Q: What does hybrid DFT (HSE06) give for a (101̄0)-oriented Mg₃La₃Au₂In surface (P6̄2m) (19.6 Å thick film)?
A: The calculated E_gap is 0.00 eV.

Task: estimate the hybrid DFT (HSE06) result for a (010)-oriented LuPtAl surface (Pnma) (8.7 Å thick film).
Answer: calculated E_gap 0.00 eV

Experiment gives bulk PdTe (NiAs type, P63/mmc) a band gap of 0 eV (a metal, no gap).
Task: estimate the hybrid DFT (HSE06) result for the (11-20) surface of PdTe (R3m) (22.1 Å film).
Answer: calculated E_gap 0.00 eV

Q: What does vdW-DF3-opt2 give for a (110)-oriented ordered CoGa₀.₂Al₀.₈ surface (P4/mmm) (8.0 Å thick film)?
A: The calculated E_gap is 0.00 eV.

Q: What does DFT (r2SCAN) give for the (001) surface of CaNi4Si2 (P42/mnm) (3.6 Å film)?
A: The calculated E_gap is 0.00 eV.

Task: estimate the WC result for YAgSe₂ (P2/m).
Answer: calculated E_gap 1.41 eV

Task: estimate the hybrid DFT (HSE06) result for a (100)-oriented Pt₄CuGa surface (C2/m) (5.5 Å thick film).
Answer: calculated E_gap 0.00 eV

In the lab, HgTe (F-43m) shows a band gap of 0.0 eV (300 K).
Q: What does CAM-B3LYP give for wurtzite HgTe (P63mc)?
A: The calculated E_gap is 2.14 eV.

Q: What does HISS give for the (100) surface of Cs4RuO4 (I4/m) (4.3 Å film) (remark: not the ground state)?
A: The calculated E_gap is 2.09 eV.

Q: What does DFT (r2SCAN) give for the (110) surface of magnesium boron nitride (Mg₃BN₃) (P4/mmm) (6.5 Å thick film)?
A: The calculated E_gap is 1.01 eV.

Task: estimate the HISS result for a (101̄0)-oriented Ca₂Au₆Sb surface (P3̄m1) (22.0 Å thick film).
Answer: calculated E_gap 0.00 eV

Q: What does HISS give for the (010) surface of GeSi2 (P21/m) (7.8 Å film, hydrogen-capped)?
A: The calculated E_gap is 2.22 eV.

Q: What does HSE12 give for SrSc₄Ni₅ (P4/mmm)?
A: The calculated E_gap is 0.00 eV.

Task: estimate the PBEsol+DMFT result for a (100)-oriented HfCoAs surface (Pnma) (9.6 Å thick film).
Answer: calculated E_gap 0.00 eV

Q: What does HSEsol give for Ti₄Co₅Cu (P4/mmm)?
A: The calculated E_gap is 0.00 eV.

Task: estimate the HISS result for V4SbSe8 (F-43m).
Answer: calculated E_gap 0.00 eV